DFT results

FePd₃Pt₂ (space group Cmmm) / DFT (r2SCAN) / Fe local moment 3.58 μ_B / Pt local moment 0.36 μ_B